HSEsol predicts that Co3YB2 (space group P6/mmm) has a calculated band gap of 0.00 eV. In experiments on Co3YB2 (P6/mmm), the band gap is 0 eV (a metal, no gap).
r2SCAN predicts that Ni2Mo (space group Cmcm) has a calculated band gap of 0.00 eV.
HSE06 gives PbS2 (space group Pbcn) a calculated band gap of 1.02 eV.
HSE06 predicts that Pb3SrO4 (space group I4mm) has a calculated band gap of 2.72 eV.
PBEsol gives GaIr2Nb (space group I4/mmm) a calculated band gap of 0.00 eV.
PBE0-1/3 predicts that LuBr2I (space group Cmcm) has a calculated band gap of 4.76 eV.
BEEF-vdW predicts that Zn3BeTe4 (space group P-43m) has a calculated band gap of 1.54 eV.
WC gives D022 InPd3 (at 2.5 GPa) a calculated band gap of 0.00 eV.
HSE06 predicts that lanthanum nitride (space group I-43m) (on the lattice of LaO) has a calculated band gap of 1.07 eV.
SCAN predicts that PbCs2ClBr5 (space group I4mm) has a calculated band gap of 0.91 eV.
r2SCAN predicts that AgBSe2 (space group Cc) (at 8 GPa) has a calculated band gap of 0.41 eV.
evGW@r2SCAN gives Ca2NaKCl2Br4 (space group Amm2) a calculated band gap of 7.92 eV.
HSE06 gives YWB4 (space group P6/mmm) a calculated band gap of 0.00 eV.
HSE06 gives Ga3AlPAs3 (space group R3m) (+2.4% biaxial strain in the (11-20) plane) a calculated band gap of 1.36 eV.
PBEsol gives TaHfScO6 (space group P42nm) (+4.5% uniaxial strain along [100], other dimensions held) a calculated band gap of 3.30 eV.
r2SCAN gives SiGeO4 (space group P21212) a calculated band gap of 4.31 eV.